DFT results

With DFT-PBEsol, we obtain for YScN2 (space group C2/m) (R-3m order) an energy relative to the C2/m order of -9.433 meV/atom.
With PET-OMat-S (machine-learned potential), we obtain for Hf2CN (space group Cm) an energy relative to the C2/m order of -5.412 meV/atom.